Simulation summary

Crystal & Symmetry & Case & Functional & Remark & Result \\
\hline
monoclinic InGaPAs & P2 & Cd replacing In (CdIn) (site 1 of 2), 1 in 6 & r²SCAN & - & lattice constant a 5.728 Å; b 5.841 Å; cell length c 9.097 Å; average distance from the dopant site to its 4 nearest neighbors 2.566 Å; volumetric strain based on volume per atom -0.283 % \\
WPd2 & Immm & (100) surface, 6.9 Å film & r²SCAN & - & work function φ 4.7 eV \\
monoclinic PdBr3 & C2/m & 2D slab, 3 layers & r²SCAN+D3(BJ)-ATM & - & theoretical energy band gap 0.0 eV \\
monoclinic Rb3NaAu2BiSb & Pm & - & HSE12s & - & theoretical energy band gap 1.2 eV \\
monoclinic Al3GaS4I4 & Cm & - & LDA & - & reciprocal of the direction-averaged inverse hole effective mass 0.794 m0 \\
monoclinic AgCu2O4 & C2/c & F replacing O (FO), 1 in 16 & HSE06 & - & near-Fermi-level density of states (DOS, window half-width ≈ 0.4 eV) 0.217 states/eV per atom \\
tetragonal AgCu & P4/nmm & - & r²SCAN+D3(BJ) & - & near-Fermi-level density of states (DOS, window half-width ≈ 0.2 eV) 0.283 states/eV per atom \\
(10-11)-oriented trigonal SrMg2P2O8 surface & P-3 & 3.9 Å film & HSE06 & - & VBM depth below vacuum 7.7 eV \\
(110)-oriented monoclinic Y2Nb2C3 surface & C2/m & 9.7 Å film & GGA-PBEsol & - & near-Fermi-level density of states (DOS, window half-width ≈ 0.2 eV) 0.523 states/eV per atom \\
trigonal Hf2Nb4CN5 & P3m1 & neutral Nb vacancy defect (VNb) (site 4 of 4), 48-atom cell & optB88-vdW & - & near-Fermi-level density of states (DOS, window half-width ≈ 0.4 eV) 0.308 states/eV per atom \\
alpha-TiAu & - & Bi replacing Au (BiAu), 6.25% Bi & r²SCAN & - & lattice constant a 3.348 Å; cell length c 6.109 Å; average distance from the dopant site to its 14 nearest neighbors 3.071 Å; volumetric strain based on volume per atom 1.710 % \\
monoclinic Nb6Mo5Rh & C2/m & neutral Nb vacancy defect (VNb) (next to 6 Mo and 2 Rh), 24-atom cell, from the pure elements & HSE06 & doubtful: it includes the strain energy of another functional's geometry & formation energy E_f 5.0 eV \\